## OH-terminated amorphous InGaZnO4 (6.9 OH nm⁻²), band of the Si-O stretch of O bonded to Ga and Si (mixed with the scissor of SiH2 bonded to two O; one mode per cell) at the reacting site after the step O-SiH3* + H2O → O-SiH2(OH)* + H2 (earlier: SiH3(NiPr2) binds at O-H and loses NiPr2 as HNiPr2), in-plane cell area of 1.2 nm²
rev-vdW-DF2 results
remark: not checked against measurements; one small patch, and a learned potential made the glass; the product may have lower forms
out-of-plane IR intensity per cell: 3.5 km/mol

## hydroxylated α-Al2O3(0001), with 15.3 bridging OH per nm², band of the symmetric N-C stretch of CH3 bonded to N (mixed with the bend of OH bonded to two Al; rock of CH3 bonded to N; one mode per cell) at the reacting site after the step O-H* + SiMe2(NMe2)2 → O-SiMe2(NMe2)* + HNMe2, 1.4 nm² cell
PBEsol results
remark: not checked against measurements; the product may have lower forms
out-of-plane IR intensity per cell: 25 km/mol

## β-Si3N4(0001) surface terminated with 6.0 NH2 and 6.0 NH per nm², band of the antisymmetric Si-N stretch of NH bonded to two Si (one mode per cell) at the reacting site after the step N-H* + SiPh(OMe)3 → N-SiPh(OMe)2* + MeOH, in-plane cell area of 1.5 nm²
rev-vdW-DF2 results
remark: not checked against measurements; the product may have lower forms
out-of-plane IR intensity per cell: 100 km/mol

## clean Ru(0001), band of the antisymmetric C-H stretch of CH3 bonded to three Ru (2 modes per cell) at the reacting site after the step SiMe3* → SiMe2* + Me* (earlier: SiMe3(NMe2) dissociates at its bond to NMe2), in-plane cell area of 1.0 nm²
r2SCAN+rVV10 results
remark: not checked against measurements; the product may have lower forms
out-of-plane IR intensity per cell: 0.1 km/mol

## (OH + H)/AlN(10-10) at full coverage (one OH atop each surface Al, one H atop each surface N), band of the Al-O stretch of OH bonded to Al and Mo (one mode per cell) at the reacting site after the step O-H* + MoO2Cl2 → O-MoO2Cl* + HCl, in-plane cell area of 0.9 nm²
PBEsol results
remark: not checked against measurements; the product may have lower forms; rough, from few k-points
per-cell infrared absorption intensity summed over x and y in the surface plane: 50 km/mol

## clean Si(001)-2×1, band of the antisymmetric Si-Cl stretch of Cl bonded to Si (one mode per cell) at the reacting site after the step SiCl2(g) → SiCl2* (at neighbouring atoms of two dimers in one row (bare Ge and bare Ge)), 2.4 nm² cell
PBEsol results
remark: not checked against measurements; the product may have lower forms
out-of-plane IR intensity per cell: 53 km/mol

## bare monoclinic HfO2(-111), band of the antisymmetric deformation of CH3 bonded to Si (mixed with the umbrella of CH3 bonded to N; 4 modes per cell) at the reacting site after the step SiMe2(NMe2)2 → SiMe2(NMe2)* + NMe2*, 1.3 nm² cell
r2SCAN+rVV10 results
remark: not checked against measurements; the product may have lower forms
out-of-plane IR intensity per cell: 3.1 km/mol

## hydroxylated α-cristobalite SiO2(101) (single silanols, 4.9 OH/nm²), band of the antisymmetric deformation of CH3 bonded to Ga (4 modes per cell) at the reacting site after the step Hf-O-H* + GaMe3 → Hf-O-GaMe2* + CH4 (earlier: HfCl4 binds at O-H and loses Cl as HCl, then H2O replaces the grafted group's Cl with OH, releasing HCl (three times)), in-plane cell area of 1.6 nm²
rev-vdW-DF2 results
remark: not checked against measurements; the product may have lower forms
out-of-plane IR intensity per cell: 1.2 km/mol

## bare Al(111), band of the antisymmetric deformation of CH3 bonded to N (4 modes per cell) at the reacting site after the step SiMe3(NMe2) → SiMe3* + NMe2*, 1.1 nm² cell
rev-vdW-DF2 results
remark: not checked against measurements; the product may have lower forms
out-of-plane IR intensity per cell: 2.8 km/mol

## clean Ir(111), band of the C-C stretch of CH bonded to two C and Ru (mixed with the C-C stretch of CH2 bonded to two C; bend of CH bonded to two C and Ru; the higher in wavenumber of 2 such; 2 modes per cell) at the reacting site after the step Ru(EtCp)2 → C14H17Ru* + H* (Ru(EtCp)2 dissociates at a C-H bond of an ethyl's CH3), in-plane cell area of 1.0 nm²
r2SCAN+rVV10 results
remark: not checked against measurements; the product may have lower forms
out-of-plane IR intensity per cell: 3.7 km/mol

## clean W(110), band of the antisymmetric W-O stretch of O bonded to three W (2 modes per cell) at the reacting site after the step MoO2Cl2 → MoOCl2* + O*, in-plane cell area of 1.1 nm²
r2SCAN+rVV10 results
remark: not checked against measurements; the product may have lower forms
out-of-plane IR intensity per cell: 0.4 km/mol

## bare Mo(110), band of the antisymmetric stretch of H bonded to Mo and Si (mixed with the symmetric stretch of H bonded to Mo and Si; 2 modes per cell) at the reacting site before the step SiH3* → SiH2* + H* (earlier: SiH4 dissociates at its bond to H), 1.1 nm² cell
rev-vdW-DF2 results
remark: not checked against measurements
out-of-plane IR intensity per cell: 2.9 km/mol

## hydroxylated monoclinic ZrO2(001), with 7.5 bridging OH per nm², band of the rock of CH3 bonded to Si (mixed with the antisymmetric Si-C stretch of CH3 bonded to Si; the 2nd highest in wavenumber of 3 such; 2 modes per cell) at the reacting site after the step O-H* + SiMe3(NMe2) → O-SiMe3* + HNMe2, 1.1 nm² cell
rev-vdW-DF2 results
remark: not checked against measurements; the product may have lower forms
out-of-plane IR intensity per cell: 3.4 km/mol

## 4H-SiC(0001) with 1 ML of OH atop the surface Si atoms, band of the O-H stretch of weakly hydrogen-bonded OH bonded to Si (3 modes per cell) at the reacting site after the step O-H* + HfCl4 → O-HfCl3* + HCl, in-plane cell area of 1.0 nm²
PBEsol results
remark: not checked against measurements; an idealized termination; the product may have lower forms
out-of-plane IR intensity per cell: 32 km/mol

## Ge(110) covered with hydrogen except at the reacting site, band of the rock of SiH3 bonded to Si (2 modes per cell) at the reacting site after the step Si2H6(g) → Si2H5* + H* (at two bonded surface atoms (bare Ge and bare Ge)), in-plane cell area of 1.4 nm²
r2SCAN+rVV10 results
remark: not checked against measurements; the product may have lower forms
out-of-plane IR intensity per cell: 11 km/mol